DFT results

formula  space group  functional  result
Pd15In4Bi  P4/mmm  r2SCAN  Fermi-level DOS projected onto Pd 4d orbitals (per eV per Pd atom) 0.62; Fermi-level DOS projected onto In 5s orbitals (per eV per In atom) 0.19; Fermi-level DOS projected onto In 5p orbitals (per eV per In atom) 0.17; Fermi-level DOS projected onto Bi 6s orbitals (per eV per Bi atom) 0.022; Fermi-level DOS projected onto Bi 6p orbitals (per eV per Bi atom) 0.26
Ag14InGa  Amm2  r2SCAN  Fermi-level DOS projected onto Ag 4d orbitals (per eV per Ag atom) 0.044; Fermi-level DOS projected onto In 5s orbitals (per eV per In atom) 0.13; Fermi-level DOS projected onto In 5p orbitals (per eV per In atom) 0.43; Fermi-level DOS projected onto Ga 4s orbitals (per eV per Ga atom) 0.14; Fermi-level DOS projected onto Ga 4p orbitals (per eV per Ga atom) 0.50
La2Ni4PdAs3  P-4m2  r2SCAN  Fermi-level DOS projected onto La 5d orbitals (per eV per La atom) 0.50; Fermi-level DOS projected onto La 4f orbitals (per eV per La atom) 0.092; Fermi-level DOS projected onto Ni 3d orbitals (per eV per Ni atom) 0.82; Fermi-level DOS projected onto Pd 4d orbitals (per eV per Pd atom) 0.37; Fermi-level DOS projected onto As 4s orbitals (per eV per As atom) 0.021; Fermi-level DOS projected onto As 4p orbitals (per eV per As atom) 0.39
Ca2Pd4GaGe3  P-4m2  r2SCAN  Fermi-level DOS projected onto Ca 3d orbitals (per eV per Ca atom) 0.40; Fermi-level DOS projected onto Pd 4d orbitals (per eV per Pd atom) 0.29; Fermi-level DOS projected onto Ga 4s orbitals (per eV per Ga atom) 0.052; Fermi-level DOS projected onto Ga 4p orbitals (per eV per Ga atom) 0.49; Fermi-level DOS projected onto Ge 4s orbitals (per eV per Ge atom) 0.049; Fermi-level DOS projected onto Ge 4p orbitals (per eV per Ge atom) 0.56
Zr2Pd5Pt  Pbam  r2SCAN  Fermi-level DOS projected onto Zr 4d orbitals (per eV per Zr atom) 0.54; Fermi-level DOS projected onto Pd 4d orbitals (per eV per Pd atom) 0.054; Fermi-level DOS projected onto Pt 5d orbitals (per eV per Pt atom) 0.042
Zr2Ni2Zn3  C2/m  r2SCAN  Fermi-level DOS projected onto Zr 4d orbitals (per eV per Zr atom) 0.94; Fermi-level DOS projected onto Ni 3d orbitals (per eV per Ni atom) 0.35; Fermi-level DOS projected onto Zn 3d orbitals (per eV per Zn atom) 0.012
U2Fe3Si5  Ibam  r2SCAN  Fermi-level DOS projected onto U 6d orbitals (per eV per U atom) 0.24; Fermi-level DOS projected onto U 5f orbitals (per eV per U atom) 1.46; Fermi-level DOS projected onto Fe 3d orbitals (per eV per Fe atom) 0.56; Fermi-level DOS projected onto Si 3p orbitals (per eV per Si atom) 0.10
HfRhIrCu  Pmmm  r2SCAN  Fermi-level DOS projected onto Hf 5d orbitals (per eV per Hf atom) 0.25; Fermi-level DOS projected onto Rh 4d orbitals (per eV per Rh atom) 1.19; Fermi-level DOS projected onto Ir 5d orbitals (per eV per Ir atom) 1.33; Fermi-level DOS projected onto Cu 3d orbitals (per eV per Cu atom) 0.47
YHfGa3  Cmcm  r2SCAN  Fermi-level DOS projected onto Y 4d orbitals (per eV per Y atom) 0.62; Fermi-level DOS projected onto Hf 5d orbitals (per eV per Hf atom) 0.74; Fermi-level DOS projected onto Ga 4s orbitals (per eV per Ga atom) 0.009; Fermi-level DOS projected onto Ga 4p orbitals (per eV per Ga atom) 0.13
KTi8O16  P-1  r2SCAN+U  Fermi-level DOS projected onto Ti 3d orbitals (per eV per Ti atom) 0.34; Fermi-level DOS projected onto O 2p orbitals (per eV per O atom) 0.017
TcCl4F  P-1  r2SCAN+rVV10  Fermi-level DOS projected onto Tc 4d orbitals (per eV per Tc atom) 0.83; Fermi-level DOS projected onto Cl 3p orbitals (per eV per Cl atom) 0.28; Fermi-level DOS projected onto F 2p orbitals (per eV per F atom) 0.039
TiFeP  P2_1/m  r2SCAN  Fermi-level DOS projected onto Ti 3d orbitals (per eV per Ti atom) 0.68; Fermi-level DOS projected onto Fe 3d orbitals (per eV per Fe atom) 0.65; Fermi-level DOS projected onto P 3p orbitals (per eV per P atom) 0.066